r2SCAN meta-GGA gives manganese monogermanide in No. 191 an unscreened plasma frequency of 4.50 eV, an rms band velocity at the Fermi level of 6.24 ×10⁵ m/s, a ρ·λ of 16.6 ×10⁻¹⁶ Ω m², a min. plasma freq. of 3.23 eV, a maximum Drude plasma frequency of 6.32 eV and a resistivity scaling figure of merit ρλ for the best axis of 9.87 ×10⁻¹⁶ Ω m².

r2SCAN meta-GGA predicts that CoIIn2O8 in No. 65 has a magnitude of the spin contribution to the cobalt magnetic moment in the presence of SOC of 2.85 Bohr magnetons.

r2SCAN meta-GGA predicts that V5Mn4Co in P4/mmm has a volume per atom of 12.9 Å^3/atom.

r2SCAN meta-GGA gives InMg4Sn5 in No. 123 an average QTAIM charge of Mg of 1.46 e, an average QTAIM charge of In of 0.17 e and an average QTAIM charge of Sn of -1.20 e.

r2SCAN meta-GGA predicts that Nd5Co21B4 in P6/mmm has a real part of the dielectric function at 633 nm of -3.7 and an ε2 at 633 nm of 23.

r²SCAN+rVV10 gives Cl6InLiTh in No. 163 a Cl 3p orbital occupancy per atom of 5.4 and an occupied Cl 3p band center relative to the valence band maximum of -2.80 eV.

r²SCAN shifted to the HSE06 gap predicts that ErK3O7Si2 in No. 193 has a long-wavelength refractive index of 1.61, an ε_inf of 2.59, a RI at 589 nm of 1.62, a long-wavelength birefringence of 0.000, a refractive-index anisotropy at 589 nm of 0.001 and an Abbe number Vd of 63.

r²SCAN+rVV10 predicts that SrSe3 in P21 has an energy offset between the first and second valence bands of 0.00 eV.

r2SCAN meta-GGA predicts that AgRuY2 in No. 123 has a volume-normalised absorption cross-section of a small spherical particle in water over 400–700 nm of 20 μm²/μm³ and a volume-normalised absorption cross-section of a small spherical particle in water over 700–1350 nm of 6.8 μm²/μm³.

r²SCAN+rVV10 shifted to the HSE06 gap gives C15H26Br2N2Zn in No. 1 a lowest photon energy with direct absorption coefficient α_dir ≥ 1 μm⁻¹ of 6.08 eV, a computed onset energy in excess of the band gap Eg of 0.06 eV, a lowest photon energy with direct absorption coefficient α_dir ≥ 10 μm⁻¹ of 6.65 eV, an α_direct at λ = 589 nm of 0.00 per μm and a limiting efficiency of a 0.5-micrometre-thick solar cell based on the direct absorption spectrum of 0.0 %.

r²SCAN+rVV10 gives S5Sb2Tl4 in No. 8 a m* of holes at 2° from the c-axis of 0.62 m_e, an effective mass of holes in the b direction of 0.91 m_e and a m* of holes at 2° from the normal to (100) of 0.94 m_e.

r²SCAN+rVV10 gives C16H14O10 in P-1 a bulk modulus B of 21 GPa.

r2SCAN meta-GGA gives Cu5Ni2Zn5 in No. 12 a Ni 3d orbital occupancy per atom of 9.0, a barycentre of the filled part of the Ni 3d band referenced to the Fermi energy of -1.70 eV, a Cu 3d orbital occupancy per atom of 9.8, a barycentre of the filled part of the Cu 3d band referenced to the Fermi energy of -3.37 eV, a Zn 3d orbital occupancy per atom of 10 and a barycentre of the filled part of the Zn 3d band referenced to the Fermi energy of -7.76 eV.

r2SCAN meta-GGA gives AuPdTi2 in No. 123 an unscreened plasma frequency of 4.94 eV, an rms band velocity at the Fermi level of 4.34 ×10⁵ m/s, a ρ·λ of 9.28 ×10⁻¹⁶ Ω m², a min. plasma freq. of 4.86 eV, a maximum Drude plasma frequency of 5.08 eV and a resistivity scaling figure of merit ρλ for the best axis of 9.26 ×10⁻¹⁶ Ω m².

r²SCAN+rVV10 predicts that Li2PbSnCl6 in R3 has an average QTAIM atomic volume of Li of 3.5 Å3, an average QTAIM atomic volume of Pb of 25.6 Å3, an average QTAIM atomic volume of Sn of 24.5 Å3 and an average QTAIM atomic volume of Cl of 30.0 Å3.

r2SCAN meta-GGA gives La6Ru2Sn in No. 12 an ε″ (interband, 0.5 eV) of 81, an ε″ (interband, 0.75 eV) of 45, an ε″ (interband, 1 eV) of 37, an ε″ (interband, 1.25 eV) of 29, an ε″ (interband, 1.5 eV) of 27 and an ε″ (interband, 2 eV) of 23.

r2SCAN meta-GGA predicts that CaNbRu2 in P4/mmm has an average QTAIM atomic volume of Ca of 12.6 Å3, an average QTAIM atomic volume of Nb of 13.0 Å3 and an average QTAIM atomic volume of Ru of 22.4 Å3.

r²SCAN+U gives Cl6NiPuTl in No. 163 a hull distance of 56 meV per atom and a density of 4.37 g cm⁻³.

r²SCAN+rVV10 shifted to the HSE06 gap predicts that At3FrK2 in No. 164 has a lowest photon energy with direct absorption coefficient α_dir ≥ 1 μm⁻¹ of 3.81 eV, a computed onset energy in excess of the band gap Eg of 0.04 eV, a lowest photon energy with direct absorption coefficient α_dir ≥ 10 μm⁻¹ of 4.82 eV, an α_direct at λ = 589 nm of 0.00 per μm and a limiting efficiency of a 0.5-micrometre-thick solar cell based on the direct absorption spectrum of 0.2 %.

r2SCAN meta-GGA predicts that Na3S8Sc3Ti in No. 166 has an electron effective mass in the ab plane of 1.3 m_e and an electron effective mass along c of 5.0 m_e.

r²SCAN+U gives FO7W3 in No. 65 a total magnetic moment per atom of 0.00 Bohr magnetons per atom.

r²SCAN+rVV10 predicts that MgSb2Sr in No. 62 has an elastic constant C44 of 31.0 GPa, an elastic constant C55 of 26.1 GPa and an elastic constant C66 of 25.0 GPa.

r²SCAN+rVV10 shifted to the HSE06 gap predicts that IInS4Sb2 in No. 12 has a computed onset energy in excess of the band gap Eg of 0.46 eV, a lowest photon energy with direct absorption coefficient α_dir ≥ 10 μm⁻¹ of 2.54 eV, an α_direct at λ = 589 nm of 3.2 per μm and a limiting efficiency of a 0.5-micrometre-thick solar cell based on the direct absorption spectrum of 19.9 %.

r2SCAN meta-GGA gives Fe2Hf4In5 in No. 10 a Hf 5d orbital occupancy per atom of 3.1, a barycentre of the filled part of the Hf 5d band referenced to the Fermi energy of -2.20 eV, a Fe 3d orbital occupancy per atom of 6.9, a barycentre of the filled part of the Fe 3d band referenced to the Fermi energy of -1.96 eV, an In 5s orbital occupancy per atom of 1.1 and a barycentre of the filled part of the In 5s band referenced to the Fermi energy of -5.98 eV.

r²SCAN with spin–orbit coupling predicts that InNa3S6Sc2 in No. 12 has a valence-band spin splitting of 0.00 meV, a valence-band spin-splitting constant of 0.00 eV Å, a conduction-band spin splitting Δc of 0.00 meV and a conduction-band spin-splitting coefficient α of 0.00 eV Å.

HSE06 hybrid DFT predicts that K2La(NO3)5·2H2O in Fdd2 has a computed Eg (direct) of 5.62 eV and a computed Eg (with SOC) of 5.62 eV.

r²SCAN+rVV10 gives Sn3AsSe2 in C2/c a mean imaginary part of the interband dielectric function from 800 to 2500 nm of 18.

r²SCAN+rVV10 gives calcium astatide in No. 164 a volume per atom of 43.0 Å^3/atom.

r²SCAN+U predicts that CrO4Ti in No. 12 has a bulk modulus B of 193 GPa.

r²SCAN+rVV10 gives C6H8N4O2 in No. 14 a nearest-neighbour bond length d(H–N) of 1.02 Å, a nearest-neighbour bond length d(C–O) of 1.25 Å and a nearest-neighbour bond length d(C–N) of 1.33 Å.

r2SCAN meta-GGA gives ILaO5 in No. 15 a me* of 0.57 m_e.

r²SCAN+rVV10 shifted to the HSE06 gap gives Br7CsPb3 in No. 12 a RI at 589 nm (25° from the c axis) of 2.27, a 589 nm refractive index along an indicatrix axis inclined at 39° to a of 2.29 and a refractive index nb at 589 nm of 2.43.